Calculated properties

## sinoite (Si2N2O), Al_Si, charge +1, spin 1, about C1 symmetry, nucleus: Al with 1 O at 1.67 Å and 3 N at 1.79 to 1.90 Å, part of the defect, 1.88 Å from the atom with the most spin
PBEsol on HSE06 geometries results
remark: the sign means little, as η is near 1
aluminum-27 nuclear quadrupole coupling eQV_zz/h: -9.62 MHz

## pseudomorphic Re on bare c-TaN(100)
rev-vdW-DF2 results
remark: the same calculation in r2SCAN+rVV10 missed its lab check on wetting; depends on the slab's thickness, as the crystal is unstable; includes a change of the substrate itself; a form with a torn or sheared substrate is lower; a soft, vacancy-free slab, unlike the real crystal; the slab's layers can slide, which moves energies by 0.2 eV
ΔE per atom for adding monolayer 2 from unstrained bulk metal: -0.50 eV